DFT results

Sb2Te3 in Pnma, sheet, 1 layer; PBE+D3; formation energy: 0.0 eV/atom